Calculated properties

compound, space group, case, functional, remark, result, lab value
ordered MoS1.5Se0.5, R3m, "neutral V_Se defect (site 1 of 2), supercell size: 36 atoms", r²SCAN+D3(BJ), -, mean outward relaxation of the nearest neighbours around the defect -0.033 Å; displacement d_max of the most displaced host atom 0.035 Å, -
GaNi2Mg(110) surface, P4/mmm, 6.2 Å thin film, HISS+SOC, doubtful: it includes the strain energy of another functional's geometry, surface formation energy 1.4 J m⁻², -
Pd3Sc2Y(110) surface, P4/mmm, 7.1 Å thin film, PBEsol, -, work function 3.5 eV, -
cubic Laves phase Co2Nb, -, "Pb_Nb defect, on 1 of 8 sublattice sites", PBEsol, -, N(E) within ~0.4 eV of EF 1.458 states/eV per atom, -
Ga2AuLa, R-3m, "neutral Ga_Au defect, 32-atom host supercell, chemical potentials taken from the elemental phases", PBEsol, -, E_form 0.4 eV, -
K2TlCsS2, Pmn2_1, -, MN12-SX, -, median ħω of optical transitions 5.338 eV, -
RuAg(11-20) surface, R-3m, 9.5 Å thin film, PBEsol, -, surface formation energy 1.9 J m⁻², -
GaMg3Ca2, R-3m, "Si_Ga defect, 25% Si doping", HSE03+SOC, -, N(E) within ~0.4 eV of EF 0.534 states/eV per atom, -
W4AlSe8, F-43m, -, r²SCAN, -, volume 21 Å³ per atom, -
Sn3Pd12Mo, P4/mmm, "Ga_Sn defect (site 1 of 2), on 1 of 6 sublattice sites", r²SCAN+rVV10, -, N(E) within ~0.4 eV of EF 0.393 states/eV per atom; spin polarization near the Fermi level 26.11 %; net spin magnetic moment per cell 2.276 μB; maximum atom-resolved spin moment 1.026 μB, -
rock-salt lead telluride, -, -, r²SCAN, -, formation energy per atom -0.5 eV/atom, "formation enthalpy = -73.2 kJ/mol (B1, 298 K)"
Ni2Ba3O6(101) surface, I4/mmm, 11.4 Å thin film, HSE06, doubtful: it includes the strain energy of another functional's geometry, surface formation energy 0.4 J m⁻², -
Ti4CoAg, P4/mmm, "(101) surface, 11.3 Å film", r²SCAN+rVV10, -, calculated band gap Eg 0.0 eV, -
Nb3Si2, P4/mbm, "Au_Si defect, on 1 of 12 sublattice sites", vdW-DF-cx, doubtful: it includes the strain energy of another functional's geometry, substitution energy 1.4 eV, -
Zn5PdMg2, I4/mmm, "neutral V_Pd defect, supercell size: 32 atoms", MS-PBEl, -, N(E) within ~0.4 eV of EF 0.310 states/eV per atom, -
W2AlGe3, Amm2, -, LDA, -, N(E) within ~0.4 eV of EF 0.334 states/eV per atom, -
Zn2Ir2B, P4/mbm, "neutral V_Zn defect, supercell size: 40 atoms", r²SCAN, -, mean outward relaxation of the nearest neighbours around the defect -0.048 Å; displacement d_max of the most displaced host atom 0.265 Å, -
Cd3MgSTe3(11-20) surface, R3m, 8.9 Å thin film, HISS, -, calculated minimum direct band gap 2.773 eV, -
AuMgCa4, F-43m, "Al_Mg defect, on 1 of 4 sublattice sites", HSE06, -, N(E) within ~0.4 eV of EF 0.679 states/eV per atom, -
MgBa8, I4/mmm, -, rev-vdW-DF2, doubtful: it includes the strain energy of another functional's geometry, formation energy per atom 0.0 eV/atom, -
NaCl-type ytterbium phosphide, -, "neutral H_i defect, 32-atom host supercell, P-rich regime", OFR2, doubtful: it includes the strain energy of another functional's geometry, E_form 0.7 eV, -
NbSe2Br2, C2/m, "P substituting for Se (site 1 of 2), 1 in 20", HSE06+D3(BJ), doubtful: it includes the strain energy of another functional's geometry, substitution energy 0.9 eV, -
Al3W, I4/mmm, -, r²SCAN, -, lattice parameter along the a axis 3.807 Å; lattice parameter c 8.221 Å; calculated density 7.379 g/cm^3; mean nearest-neighbor separation 2.692 Å; mean W–neighbor distance (12 nearest neighbors) 2.765 Å, -
GaY8Se4S3, R-3m, -, MS0, -, N(E) within ~0.4 eV of EF 0.340 states/eV per atom, -
InFeZr2, P4/mmm, -, PBEsol, -, N(E) within ~0.2 eV of EF 0.810 states/eV per atom; spin polarization near the Fermi level 25.57 %; arithmetic mean of the Voigt and Reuss shear moduli 15.25 GPa; isotropic Young's modulus in the Voigt–Reuss–Hill (VRH) scheme 43.78 GPa; elastic modulus C11 167.8 GPa; elastic modulus C12 56.15 GPa, -
TaZr3Ca4N8, R-3m, "O_N defect (next to 3 Ca and 3 Zr), on 1 of 16 sublattice sites", r²SCAN, -, substitution energy -2.6 eV, -
AgSrSi, P6_3/mmc, "Ba_Sr defect, on 1 of 8 sublattice sites", r²SCAN, -, N(E) within ~0.4 eV of EF 0.669 states/eV per atom, -
LiZrRhSn, F-43m, -, WC, -, calculated largest energy gap near the Fermi level 1.319 eV; calculated energy gap between occupied and unoccupied states 1.319 eV, -
InAgGeO4, I-4, -, r²SCAN, -, lattice parameter along the a axis 5.440 Å; lattice parameter c 7.775 Å, -
SnNiSb(010) surface, Pmn2_1, 10.9 Å thin film, LDA, -, calculated band gap Eg 0.0 eV, -
Ga8Co4RuFe, P4/mmm, -, PET-OMat-S (machine-learned potential), -, arithmetic mean of the Voigt and Reuss shear moduli 71.22 GPa; isotropic Young's modulus in the Voigt–Reuss–Hill (VRH) scheme 184.4 GPa; highest Γ-point phonon frequency of the simulation cell 297.4 cm⁻¹; alloy formation enthalpy from the I4/mmm parent compounds FeCo2Ga4 and RuCo2Ga4 -3.270 meV/atom; isotropic Poisson ratio (VRH) 0.295; longitudinal wave speed cL in a polycrystal 5.460 km/s, -
Ni7Co2Fe3, C2, -, SevenNet-0 (machine-learned potential), -, volume 11 Å³ per atom, -